First-principles data

compound  symmetry  system  theory  remark  migration barrier at a hydrostatic volumetric strain of -1.5% [eV]  migration barrier at a hydrostatic volumetric strain of +1.5% [eV]  diffusion barrier with -2% equibiaxial strain applied in the (001) plane (most favourable orientation) [eV]  diffusion barrier with +2% equibiaxial strain applied in the (001) plane (most favourable orientation) [eV]  lowest migration barrier over all orientations with uniaxial stress along [110] giving -1% strain [eV]  lowest migration barrier over all orientations with uniaxial stress along [110] giving +1% strain [eV]
cubic O3Y2  Ia-3  interstitial Ag (Ag_{i}) diffusion, path: the lowest for long-range travel, charge +1  r2SCAN meta-GGA  a rival form or path lies close; not checked against measurements  0.540  0.495  0.443  0.367  0.475  0.460